Simulation summary

Task: estimate the LDA result for IrCo3Al4 in P4/mmm.
Answer: calculated electronic band gap 0.00 eV

Task: estimate the MACE-MPA-0 (machine-learned potential) result for rhombohedral AlY5Sb6 in R3.
Answer: volume per atom 35.9 Å³ per atom